First-principles data

We ran optB88-vdW//rev-vdW-DF2 on the reaction AlClF2* → AlClF* + F* on Al/Ni-terminated NiAl(110) (remark: this method puts whole depositions too far uphill) and found that its reaction energy (each species adsorbed separately) is 0.69 eV.

When a C atom (in C6H15O3Si; bonded to 2 H, O and C; C-O 1.44 Å, C-C 1.52 Å) of the adsorbed product of the step O-H* + Si(OEt)4 → O-Si(OEt)3* + EtOH on amorphous InGaZnO<sub>4</sub> surface with OH at an areal density of 6.9 nm⁻² (coverage 0.86 per nm²) is calculated with PBEsol ΔSCF on r2SCAN+rVV10 geometries (remark: not checked against measurements; one small patch, and a learned potential made the glass; the surface is metastable, as it has a lower form; the product may have lower forms), the core-level C 1s binding-energy shift (relative to C bonded to 2 H, O and C in gaseous Si(OEt)4) is -1.00 eV.

We ran harmonic transition-state theory on r2SCAN+rVV10//rev-vdW-DF2 on O<sub>2</sub>* → 2 O* on acac-precovered Rh(111) (1.3 acac/nm²) (1.57 nm² cell, acac: acetylacetonate) (remark: the same calculation in rev-vdW-DF2 missed its lab check on clean surfaces' barriers; the slab's lower magnetic state isn't used) and found that its log10 of the forward rate constant in s⁻¹ (200 °C) is 11.8, its log10 of the forward rate constant in s⁻¹ (300 °C) is 12.1, its log10 of the forward rate constant in s⁻¹ (400 °C) is 12.2 and its log10 of the backward rate constant in s⁻¹ (300 °C, per site at unit coverages) is -12.3.

When Na at an interstitial site in HfSiO<sub>4</sub> [No. 141] is calculated with DD-RSH-CAM (remark: this charge state isn't settled), the distance from the Na atom to its nearest neighbour, O (charge -1) is 1.98 Å.

We ran PBE0-D3(BJ)//ωB97X-D3(BJ) on the gas-phase dissociative electron attachment e⁻ + Co(OMe)2 → Co(OMe) + OCH3⁻ (remark: not checked against measurements; a ground state's spin is unsure) and found that its thermochemical threshold energy at 0 K is 2.37 eV.

We ran r2SCAN+rVV10 on rutile TiO2 with 2 Al for Ti and 2 F for O in 8 formula units (lowest arrangement found, stress-free, space group Cm, the ideal rutile cell's axes a ≤ b) (remark: not checked against measurements; undoped rutile TiO2 comes out much too soft; includes local shifts around the defects) and found that its mean polar displacement of Ti along a is 0.006 Å, its mean polar displacement of Ti along b is 0.006 Å, its mean polar displacement of Ti along c is 0.040 Å and its ionic polarization from formal charges is 5.4 μC/cm².

When gaseous RhOBr (name: bromooxorhodium) is calculated with ωB97M-V without VV10//ωB97X-D3(BJ), the dipole moment is 2.62 D.

We ran RPBE on a Si dangling bond (backed by three O) near the interface of SiO2 on the polar faces of 4H-SiC (4.6 Å into the amorphous SiO2 from interface 1, the Si face, (0001), of 4H-SiC against SiO2, total charge 0, reaction: Si-H + H2O → Si-OH + H2) (remark: one path at one site in one model; not checked against measurements) and found that its energy of the initial state relative to the neutral passivated site alone and H2O in the gas is 0.26 eV, its energy of the transition state relative to the neutral passivated site alone and H2O in the gas is 1.93 eV and its energy of the final state relative to the neutral passivated site alone and H2O in the gas is -0.40 eV.

We ran HSE06 on r2SCAN+rVV10 geometries on the layered hexagonal polymorph of GaN (kept unbuckled) with scandium on 16.7% of all metal sites (those of one basal plane filled before the adjacent plane is started) (stress-free, Ga40Sc8N48 cell) (remark: not checked against measurements) and found that its highest filled level relative to the wurtzite phase's (aligned at the anions) is 0.60 eV and its lowest empty level relative to the wurtzite phase's (aligned at the anions) is -0.30 eV.

We ran r2SCAN+rVV10 on Ti(NEtMe)4 adsorbed on α-cristobalite SiO2(101) with 4.9 single silanols per nm² (coverage 0.61 per nm², intact) (remark: at best metastable, as a reacted form is lower in r2SCAN+rVV10) and found that its shortest hydrogen bond (O-H···N, from the surface's H to the acceptor) is 1.73 Å, its largest change in Ti-N bond length on adsorption is 0.060 Å and its largest change in C-N bond length on adsorption is 0.021 Å.

We ran DD-PBE0 on HSE06 geometries on a Cu-for-Si substitution in 4H-SiC (4H polytype, charge 0, spin 3/2, on the hexagonal site of Si, about C3v symmetry, nucleus: Cu with 4 C at 2.01 to 2.02 Å, part of the defect and with the most spin) and found that its net spin on the atom (in its Voronoi cell) is 0.680 electrons.

When the isolated neutral B–Hf diatomic system (lowest electronic state found, spin-unrestricted) is calculated with scalar-relativistic r2SCAN, the expectation value of S² (1.6 Å apart) is 0.79 and the expectation value of S² (1.8 Å apart) is 3.77.